r²SCAN run on Mg4TiSnO8 (P-1), -1% biaxial strain in the (001) plane (remark: doubtful) finished: orientationally averaged effective hole mass (harmonic average) = 2.128 m_0
vdW-DF2 run on SrAgAl3Ga3 (P4mm), biaxial ε∥ = -0.5%, (100) plane (remark: doubtful) finished: density of states within about 0.2 eV of the Fermi energy = 0.246 states/eV per atom
GGA-PBEsol run on Sb4Te4Se3S (P1), -2% uniaxial strain along [010] finished: calculated band-gap energy = 0.0 eV
GGA-PBEsol run on ScFe4Ga (F-43m), parallel spin alignment finished: volume per atom = 13 Å3/atom
r²SCAN run on Y2ScZn6Al6 (Fmmm), +1.2% [001] uniaxial strain finished: volume per atom = 18 Å3/atom
PBEsol+DMFT run on Zr2Mo2CN3 (Imm2) finished: largest paramagnetic-state d-shell local moment at long times = 0.196 μ_B, highest instantaneous on-site magnetic moment of the d electrons = 1.711 μ_B, quasiparticle mass enhancement = 1.153
r²SCAN run on Zr2Cu3Ga (Fmmm) finished: crystal density = 7.760 g/cc
r²SCAN run on Zr6PdSn (P3) finished: density of states within about 0.4 eV of the Fermi energy = 0.908 states/eV per atom